the Ag-Mg-Tl compound Ag₄Mg₅Tl (space group P4/mmm, tetragonal) (+1.5% equibiaxial strain in (001)) was studied in DFT-r2SCAN, where its average DOS within approximately ±0.2 eV of the Fermi level equals 0.286 states/eV per atom and its half-trace of the in-plane stress tensor (compression negative) equals 1.548 GPa. Within DFT-r2SCAN, Rb₂AgF₅ (rubidium silver fluoride) (space group P4/mmm, tetragonal) (under uniaxial strain of -0.5% in the [100] direction) is found to have an average DOS within approximately ±0.2 eV of the Fermi level of 0.646 states/eV per atom, a strain-induced change in total energy of 0.145 meV/atom and a stress along the uniaxial loading direction (positive for tension) of -0.165 GPa. NaCl-type UAs was studied in DFT (LDA), where its average DOS within approximately ±0.2 eV of the Fermi level equals 3.253 states/eV per atom, its average band velocity magnitude at E_F equals 1.172 10⁵ m/s, its electron spin polarization in an energy window around E_F equals 68.22 %, its max. atomic spin moment m_s equals 1.561 Bohr magnetons and its total energy with respect to the Pm3̄m structure equals -123.0 meV/atom. Experimentally, it has an ordered moment of 1.9 μB (NaCl type, for U, type f1 magnetic phase, neutron diffraction). Within MS2, HfTaSnSe6 (space group Cm) (at 4.5 GPa) is found to have an average DOS within approximately ±0.2 eV of the Fermi level of 0.226 states/eV per atom. Ba₂PdO₂F₂ (space group I4/mmm, tetragonal) was studied in optB88-vdW, where its average DOS within approximately ±0.2 eV of the Fermi level equals 0.552 states/eV per atom. Ta4NbMo5 (space group P4/mmm) (+2.25% shear strain between [100] and [001]) was studied in DFT-r2SCAN, where its average DOS within approximately ±0.2 eV of the Fermi level equals 0.643 states/eV per atom, its strain-induced change in total energy equals 1.057 meV/atom and its shear stress τ equals 1.190 GPa. Within DFT-PBEsol, the Co-Al compound Co₃Al₂ (space group P4/mmm, tetragonal) (+0.5% equibiaxial strain in (001)) is found to have an average DOS within approximately ±0.2 eV of the Fermi level of 0.710 states/eV per atom, an electron spin polarization in an energy window around E_F of -30.73 %, a max. atomic spin moment m_s of 1.778 Bohr magnetons, a magnetocrystalline anisotropy energy (MAE, easy axis positive) of -0.014 meV/atom, a MAE density (easy axis if positive) of -0.203 MJ/m³ and a M_orb for the most magnetic atomic species of 0.026 Bohr magnetons. Within mBEEF, B19 VPt (at p = 10 GPa) is found to have an average DOS within approximately ±0.2 eV of the Fermi level of 0.903 states/eV per atom and an average band velocity magnitude at E_F of 3.433 10⁵ m/s. Within DFT-PBEsol, shandite-type Ni₃In₂Se₂ is found to have an average DOS within approximately ±0.2 eV of the Fermi level of 0.538 states/eV per atom. WNi4Al3 (space group I4/mmm) (+2% uniaxial strain along [001]) was studied in DFT-r2SCAN, where its average DOS within approximately ±0.2 eV of the Fermi level equals 0.537 states/eV per atom, its strain-induced change in total energy equals 1.968 meV/atom and its stress along the uniaxial loading direction (positive for tension) equals 2.395 GPa. Within DFT-r2SCAN, CuTlTe₂ (copper thallium telluride) (space group I4̄2d, tetragonal) is found to have an average DOS within approximately ±0.2 eV of the Fermi level of 0.082 states/eV per atom. Within HSE12s, Co₂ZrSi₂ (cobalt zirconium silicide) (space group I4/mmm, tetragonal) (under uniaxial strain of -2% in the [100] direction) is found to have an average DOS within approximately ±0.2 eV of the Fermi level of 0.279 states/eV per atom. TaTiSi3C5 (space group Cm) (+2% uniaxial strain along [001]) was studied in SG4, where its average DOS within approximately ±0.2 eV of the Fermi level equals 0.175 states/eV per atom. Within DFT (LDA), Cu3AsS2Se2 (space group Fmm2) (+2.4% biaxial strain in the (100) plane) is found to have an average DOS within approximately ±0.2 eV of the Fermi level of 0.335 states/eV per atom. the Cr-Rh compound Cr₂Rh₃ (space group I4/mmm, tetragonal) was studied in DFT-r2SCAN, where its average DOS within approximately ±0.2 eV of the Fermi level equals 0.919 states/eV per atom. Within vdW-DF-cx, the Hf-Zr-Zn compound HfZr₄Zn (space group P4/mmm, tetragonal) is found to have an average DOS within approximately ±0.2 eV of the Fermi level of 1.322 states/eV per atom. Within DFT-r2SCAN, the Zr-Cu-In compound Zr₅Cu₂In (space group I4/mmm, tetragonal) is found to have an average DOS within approximately ±0.2 eV of the Fermi level of 0.814 states/eV per atom. Within mBEEF, Cu3Au-type PdCu₃ (under uniaxial strain of +2% in the [001] direction, other dimensions fixed) is found to have an average DOS within approximately ±0.2 eV of the Fermi level of 0.375 states/eV per atom and an average band velocity magnitude at E_F of 7.091 10⁵ m/s. the V-Ru-Ni-Pt compound VRuNiPt (space group Pmmm, orthorhombic) was studied in DFT-r2SCAN, where its average DOS within approximately ±0.2 eV of the Fermi level equals 0.943 states/eV per atom and its average band velocity magnitude at E_F equals 2.772 10⁵ m/s. the V-Ir-Zn compound V₂Ir₃Zn (space group P4/mmm, tetragonal) (at p = 1.5 GPa) was studied in DFT-PBEsol, where its average DOS within approximately ±0.2 eV of the Fermi level equals 0.888 states/eV per atom. the Sc-Fe-Sn compound Sc₃FeSn (space group Pm3̄m, cubic) was studied in MVS, where its average DOS within approximately ±0.2 eV of the Fermi level equals 0.560 states/eV per atom. CdZr₃O (cadmium zirconium oxide) (space group Cmcm, orthorhombic) was studied in DFT (LDA), where its average DOS within approximately ±0.2 eV of the Fermi level equals 0.701 states/eV per atom. the Ta-Co-Al compound TaCo₃Al₂ (space group P4/mmm, tetragonal) was studied in r²SCAN-L, where its average DOS within approximately ±0.2 eV of the Fermi level equals 0.493 states/eV per atom. Ca₂FeBiO₆ (calcium iron bismuth oxide) (space group C2/m, monoclinic) was studied in DFT (LDA) (remark: not the ground state), where its average DOS within approximately ±0.2 eV of the Fermi level equals 0.220 states/eV per atom, its electron spin polarization in an energy window around E_F equals -66.36 % and its max. atomic spin moment m_s equals 2.242 Bohr magnetons. the Co-Al compound CoAl₂ (space group Fm3̄m, cubic) was studied in DFT-PBEsol, where its average DOS within approximately ±0.2 eV of the Fermi level equals 0.624 states/eV per atom, its average band velocity magnitude at E_F equals 5.688 10⁵ m/s, its arithmetic mean of the Voigt and Reuss shear moduli equals 53.10 GPa, its modulus of elasticity (Hill average) equals 139.7 GPa, its second-order elastic constant C11 equals 204.1 GPa and its second-order elastic constant C12 equals 86.78 GPa. TiW2Al5 (space group P4/mmm) was studied in optB88-vdW, where its average DOS within approximately ±0.2 eV of the Fermi level equals 0.633 states/eV per atom. Within DFT (LDA), Y₂Ni₃ZnGe₄ (yttrium nickel zinc germanide) (space group P4̄m2, tetragonal) (at p = 4 GPa) is found to have an average DOS within approximately ±0.2 eV of the Fermi level of 0.362 states/eV per atom. Within HSE03, the Pt-Sn compound Pt₇Sn (space group Fm3̄m, cubic) is found to have an average DOS within approximately ±0.2 eV of the Fermi level of 0.914 states/eV per atom. hexagonal YSi₂ (applied [11̄00]–[112̄0] shear of +3.38%) was studied in rSCAN, where its average DOS within approximately ±0.2 eV of the Fermi level equals 0.538 states/eV per atom and its average band velocity magnitude at E_F equals 7.285 10⁵ m/s. Within PBEsol+SOC, the Mg-Ta-Rh compound MgTaRh₂ (space group P4/mmm, tetragonal) (remark: doubtful: it relaxed to a cell whose proportions differ from the given one's by over 8%) is found to have an average DOS within approximately ±0.2 eV of the Fermi level of 0.800 states/eV per atom, an average band velocity magnitude at E_F of 3.141 10⁵ m/s, a second-order elastic constant C11 of 151.3 GPa, a second-order elastic constant C12 of 174.7 GPa, a second-order elastic constant C13 of 132.2 GPa and a second-order elastic constant C33 of 178.9 GPa. Within DFT-r2SCAN, the Ta-Cr compound Ta₃Cr₅ (space group P4/mmm, tetragonal) is found to have an average DOS within approximately ±0.2 eV of the Fermi level of 0.596 states/eV per atom. Within AM05, CrCo2Ge (space group P4/mmm) (+1.6% biaxial strain in the (110) plane) is found to have an average DOS within approximately ±0.2 eV of the Fermi level of 0.592 states/eV per atom, an average band velocity magnitude at E_F of 2.100 10⁵ m/s, an electron spin polarization in an energy window around E_F of 75.11 % and a max. atomic spin moment m_s of 2.044 Bohr magnetons.